First-principles data

r²SCAN gives Pm2GeBr2 (space group R-3m, rhombohedral) (remark: 4f levels left out) a peak power factor with electrons at 600 K for 10 fs along the best axis of 72.7 μW/(cm K²), a conductivity mass with 10²⁰ electrons per cm³ at 600 K of 0.36 mₑ, a complexity factor with 10²⁰ electrons per cm³ at 600 K of 7.8, a complexity factor with 10²⁰ holes per cm³ at 600 K of 1.9 and a ratio of the best axis's power factor to that of a mix of grains, with electrons of 1.50.